rev-vdW-DF2 run on CH adsorbed on Ir(111) precovered with 9.7 O per nm², 1.03 nm² cell (remark: the layer rearranges into a higher form than its reference, and a lower one may exist; the search may have missed a lower arrangement of the layer) finished: minimum bond length from adsorbed-species carbon to surface iridium = 2.00 Å, C–H bond length in the adsorbate = 1.10 Å
ωB97M-V//ωB97X-D3(BJ) run on IrCl3 + AlH(CH3)2 → IrHCl2 + Al(CH3)2Cl (gas-phase ligand exchange) (remark: not checked against measurements; strong spin-orbit coupling is left out) finished: H(products) − H(reactants) at 298 K = -202.2 kJ mol⁻¹, Gibbs free energy of the products relative to the reactants at 100 °C and 1 bar = -201.9 kJ mol⁻¹, Gibbs free energy of the products relative to the reactants at 200 °C and 1 bar = -202.0 kJ mol⁻¹, Gibbs free energy of the products relative to the reactants at 300 °C and 1 bar = -202.1 kJ mol⁻¹, Gibbs free energy of the products relative to the reactants at 400 °C and 1 bar = -202.2 kJ mol⁻¹
r²SCAN run on monoclinic ZrO2 in #14, zirconium-site scandium adjacent to zirconium-site scandium, minimum-energy configuration at every charge state (remark: the pair may not be bound; not checked against measurements) finished: minimum principal component of the elastic dipole tensor, charge state -2, Fermi level at the valence band maximum (positive for expansion) = -3.3 eV, intermediate principal value of the force dipole tensor (elastic dipole, positive for dilation of the crystal) in the -2 charge state, EF at the valence band top = -2.4 eV, largest eigenvalue of the defect force-dipole tensor at charge -2, with the Fermi level at the valence band edge (positive when the defect expands the lattice) = 6.0 eV
optB86b-vdW on r2SCAN geometries run on RhSi in #62, scandium diffusion by exchange with a vacancy, Rh sublattice, paired with V_Rh, lattice parameters b < a < c (remark: the same calculation in r2SCAN missed its lab check; an upper bound) finished: diffusion activation energy at constant vacancy concentration = 2.52 eV
LAK with a full core hole on r2SCAN geometries run on amorphous InGaZnO4 of low density (4.75 g/cm³), O atom (neighbours Ga at 1.84 Å (which has 4 O), In at 2.09 Å (4 O), In at 2.14 Å (5 O); 2.75 Å from the defect) at an O vacancy (charge +2; the missing O was bonded to 2 In and 1 Ga; nearest metals In at 2.1 Å, In at 2.3 Å, Ga at 2.7 Å, Ga at 3.3 Å and Ga at 3.9 Å), 1 eV broadening, energy scale calibrated to ZnO's measured peak (remark: such values missed their lab check; a learned potential made the glass) finished: O K-edge absorption onset at a cross section of 0.25 Mb = 531.42 eV, intensity-weighted mean energy of the O K-edge absorption (528–548 eV) = 538.27 eV, O K-edge XANES peak energy (peak 1 of 4) = 533.6 eV, O K-edge absorption peak energy (2nd of 4 peaks) = 536.2 eV, photon energy at the 3rd of 4 O K-edge absorption maxima = 537.7 eV, E_peak (O K-edge XAS, peak 4 of 4) = 547.3 eV
r²SCAN run on β-Si3N4 in #176, hydrogen at an interstitial site adjacent to hydrogen at an interstitial site, N↑ − N↓ equivalent to 1 μB at q = -1 and 0 μB at q = -2, higher-lying local minimum at q = -2 (remark: one charge is never the lowest (negative U); the pair isn't bound at some charges; such energies were too low in their lab check) finished: vertical absorption energy for exciting an electron from the defect at charge -2 to the conduction band = 2.19 eV, vertical luminescence energy for valence-band hole capture, initial defect charge -2 = 2.80 eV
r²SCAN run on TaN in P-62m, Br trapped at a vacancy of Ta, the lowest of the inequivalent Ta sites, Br next to 6 N and 1 Ta, including the vacancy's formation, Br taken from HBr with release of H2, removed Ta referred to the pure element (remark: not checked against measurements) finished: solution energy E_sol excluding zero-point energy = 7.84 eV, ZPE-corrected solution energy = 7.85 eV
RPBE//rev-vdW-DF2 run on reaction Rh(cod)(Cp)* → Rh(Cp)* + cod* on Rh(111) precovered with 7.6 CO per nm², 1.57 nm² cell, cod: 1,5-cyclooctadiene (remark: the barrier may be too high, as the path starts above the reactants' lowest state; any barrier to entering the layer is left out; DFT didn't follow the whole path) finished: saddle-point energy with respect to the gaseous reactant = 3.29 eV
HSE06 run on missing O atom near the interface of SiO2 on a relaxed Si0.25Ge0.75(001) substrate, 1.4 Å into the amorphous SiO2 from interface 1, total charge 0, reaction: Si-Si + H2 → Si-H + H-Si (remark: one path at one site in one model; the reactants have a lower arrangement; not checked against measurements) finished: forward energy barrier = 2.61 eV
B3LYP-D4/C-PCM run on TS3 structure on the aqueous-phase pathway for Hf–O scission of HfF3-OHf(OH)3 (a molecular model of HfO2) by the HF2⁻ anion, 3 further explicit waters, etchant at 1 mol/L, a path on which the metal first binds the new group; at this point: Hf-O breaks finished: r(Hf–O_leaving) = 2.805 Å, imaginary frequency (absolute value) = 102 cm⁻¹
a mean-field microkinetic model on optB88-vdW//rev-vdW-DF2 (worse than guessing on published processes) run on thermal ALD of Pt on Pt(111) from Pt(MeCp)(CH3)3, then chd, doses: 10 Pa for 2 s then 100 Pa for 10 s, with 5 s purges, chd: 1,3-cyclohexadiene (remark: this model missed its lab check; the model has no sink for the precursor's carbon, so any that stays limits growth; no growth of Pt, with solid C favoured; that may be false, as this functional puts deposition too far uphill) finished: net Pt GPC at 100 °C = 0.033 atoms/nm²
PBEsol ΔSCF on r2SCAN geometries run on monoclinic Ga2O3, oxygen-site nitrogen adjacent to gallium-site titanium, charge 0, on the O site with 3 Ga at 1.84 to 1.94 Å and the Ga site with 6 O at 1.94 to 2.07 Å, atom: Ga with 1 N at 1.85 Å and 3 O at 1.85 to 1.88 Å, 1.9 Å from the defect (remark: such values missed their lab check, which had only other elements) finished: Ga 2p BE shift referenced to the same crystallographic site in the pristine host = -0.35 eV, Ga 2p core-level shift with respect to the site-averaged pristine bulk value = -0.29 eV